Task: estimate the PET-OMat-S (machine-learned potential) result for ZrIr2Zn in P4/mmm (+1.5% biaxial strain in the (110) plane, other dimensions held).
Answer: total energy per atom referenced to zero strain 10.06 meV atom⁻¹ and average in-plane stress (tensile positive) 6.558 GPa

Q: What does r2SCAN give for AlGa<sub>3</sub>Ca in I4mm, no. 107?
A: The atomic volume is 20.2 Å^3/atom.

Q: What does MACE-MPA-0 (machine-learned potential) give for Mg₄SSeTe₂ in P3m1?
A: The polycrystalline shear modulus in the Voigt-Reuss-Hill approximation is 15.46 GPa, the Young's modulus (Voigt–Reuss–Hill average) is 41.56 GPa, the c<sub>11</sub> is 66.04 GPa, the c<sub>12</sub> is 35.74 GPa, the c<sub>13</sub> is 30.41 GPa and the c<sub>33</sub> is 74.84 GPa.

Q: What does PBEsol give for ZrSSe in P6<sub>3</sub>mc, no. 186 (remark: doubtful: it includes the strain energy of another functional's geometry)?
A: The energy relative to the P3m1 phase is 4.18 meV atom⁻¹.